a-Ta$_{2}$O$_{5}$-TiO$_{2}$-SiO$_{2}$-TeO$_{2}$ (24.9 mol% TeO$_{2}$, 20.1 mol% SiO$_{2}$ and 18.3 mol% Ta$_{2}$O$_{5}$, balance TiO$_{2}$) by r2SCAN+rVV10 (remark: a learned potential made the glass; this method failed its lab check; its conductivities tend to be low) → Allen-Feldman thermal conductivity at 300 K 0.664 W/(m K), thermal diffusivity at 300 K 0.311 mm²/s